[r²SCANh] wurtzite-stannite MnCu2SiSe4, Pd at the Cu position, 1/8 substitution: computed electronic gap between occupied and empty levels = 0.774 eV, net spin magnetization integrated over the cell = 19 μB, largest local spin magnetic moment μ_spin = 4.507 μB
[LDA (VWN)] Ir2Ru3Cu3 (P-3m1): density of states within about 0.4 eV of the Fermi energy = 0.841 states/eV per atom